DFT results

formula & space group & case & method & result \\
\hline
BaSr$_2$O$_3$ & #164 & (10$\bar{1}$1) surface, terminated by half a layer of Ba, with O beneath & r2SCAN & filled surface states above valence top 0.11 eV; tensile surface stress averaged over directions 1.2 N/m \\
Y4Hf3O12 & P-1 & (01-1) surface, ending in O over O, O, O and O & r2SCAN & filled surface states above valence top 0.34 eV; empty surface states below conduction bottom 0.44 eV; tensile surface stress averaged over directions 2.7 N/m \\
Zn$_2$Ge$_3$O$_8$ & #212 & (1 0 0) surface, terminated by half a layer of Zn, with Ge$_3$O$_8$, 2 Zn, Ge$_3$O$_8$, 2 Zn, Ge$_3$O$_8$, 2 Zn and Ge$_3$O$_8$ beneath & r2SCAN & filled surface states above valence top 0.70 eV; tensile surface stress averaged over directions 0.2 N/m \\
BaMg$_2$(PO$_4$)$_2$ & #148 & (01$\bar{1}$2) surface, O-terminated, with Mg, O and O beneath & r2SCAN & filled surface states above valence top 0.39 eV; empty surface states below conduction bottom 1.02 eV; tensile surface stress averaged over directions 1.2 N/m \\
defect chalcopyrite ZnIn$_2$Te$_4$ & - & (1 0 0) surface, Te-terminated, with Te and ZnIn$_2$ beneath & r2SCAN+rVV10 & filled surface states above valence top 0.32 eV; tensile surface stress averaged over directions 0.1 N/m \\
NaInO$_2$ & #166 & (10$\bar{1}$1) surface, terminated by half a layer of Na, with O beneath & r2SCAN & filled surface states above valence top 0.44 eV; tensile surface stress averaged over directions 0.8 N/m \\
KPO$_2$F$_2$ & #62 & (1 0 0) surface, terminated by half a layer of F, with K beneath & r2SCAN & filled surface states above valence top 0.39 eV; tensile surface stress averaged over directions 0.0 N/m \\
CaMnF$_6$ & #148 & (01$\bar{1}$2) surface, F-terminated, with 2 F beneath & r2SCAN+U & filled surface states above valence top 0.36 eV; tensile surface stress averaged over directions 0.2 N/m \\
Na$_3$Ca$_2$BiO$_6$ & #70 & (0 1 0) surface, O-terminated, with Na$_3$Ca$_2$BiO$_4$ beneath & r2SCAN & filled surface states above valence top 0.69 eV; empty surface states below conduction bottom 0.31 eV; tensile surface stress averaged over directions 1.2 N/m \\
α-Cu$_2$V$_2$O$_7$ & - & (1 1 0) surface, terminated by 3 O (out of CuVO$_4$), with CuVO (out of CuVO$_4$) and V beneath & r2SCAN & filled surface states above valence top 0.14 eV; tensile surface stress averaged over directions 0.2 N/m \\
K$_2$CoCl$_4$ & #14 & (0 1 0) surface, Cl-terminated, with KCl beneath & r2SCAN+U+rVV10 & filled surface states above valence top 0.42 eV; tensile surface stress averaged over directions 0.0 N/m \\
CsNb(PO$_4$)$_2$ & #12 & (1 1 $\bar{2}$) surface, terminated by 2 O, with O beneath & r2SCAN & filled surface states above valence top 0.94 eV; tensile surface stress averaged over directions 0.4 N/m \\
MgAl$_2$O$_4$ spinel & - & (1 1 0) surface, terminated by half a layer of Al, with O beneath & r2SCAN & filled surface states above valence top 0.48 eV; empty surface states below conduction bottom 1.39 eV; tensile surface stress averaged over directions -0.1 N/m \\
anti-Ruddlesden–Popper Ca4As2O & I4/mmm & (001) surface, ending in Ca over As & r2SCAN & filled surface states above valence top 0.17 eV; tensile surface stress averaged over directions 1.0 N/m \\
La$_3$YO$_6$ & #148 & (21$\bar{3}$4) surface, LaO-terminated, with LaO and La$_2$Y$_2$O$_8$ beneath & r2SCAN & filled surface states above valence top 0.47 eV; empty surface states below conduction bottom 0.91 eV; tensile surface stress averaged over directions 0.2 N/m \\
β-AgCuPO$_4$ & - & (0 0 1) surface, Cu-terminated, with 2 O beneath & r2SCAN & filled surface states above valence top 0.24 eV; empty surface states below conduction bottom 0.20 eV; tensile surface stress averaged over directions 0.0 N/m \\
orthorhombic Sr2Ge & Pnma & (100) surface, ending in Sr over Sr and 2 Ge & r2SCAN & filled surface states above valence top 0.14 eV; empty surface states below conduction bottom 0.20 eV; tensile surface stress averaged over directions 1.1 N/m \\
CaAlB3O7 & Cmme & (110) surface, ending in half a plane of BO over O & r2SCAN & filled surface states above valence top 0.86 eV; tensile surface stress averaged over directions 0.1 N/m \\
antimonselite (Sb$_2$Se$_3$) & - & (1 0 1) surface, Se-terminated, with Se beneath & r2SCAN+rVV10 & filled surface states above valence top 0.12 eV; tensile surface stress averaged over directions 0.2 N/m \\
hexagonal perovskite Ba$_5$Ta$_4$O$_{15}$ & - & (0001) surface, Ba-terminated, with 3 O beneath & r2SCAN & filled surface states above valence top 0.14 eV; tensile surface stress averaged over directions 0.1 N/m \\
Na3ScF6 & P21/c & (10-1) surface, ending in F over F & r2SCAN & filled surface states above valence top 0.21 eV; empty surface states below conduction bottom 0.66 eV; tensile surface stress averaged over directions 0.1 N/m \\
AlCrF$_6$ & #148 & (10$\bar{1}$4) surface, terminated by 2 F, with AlCrF$_2$ beneath & r2SCAN+U & filled surface states above valence top 0.88 eV; empty surface states below conduction bottom 0.25 eV; tensile surface stress averaged over directions 0.2 N/m \\
La$_2$GaN$_3$ & #15 & (0 0 1) surface, N-terminated, with La beneath & r2SCAN & filled surface states above valence top 0.17 eV; tensile surface stress averaged over directions 1.1 N/m \\
trigonal Li$_2$ZrF$_6$ & - & (10$\bar{1}$1) surface, F-terminated, with F beneath & r2SCAN & filled surface states above valence top 0.44 eV; tensile surface stress averaged over directions 0.4 N/m \\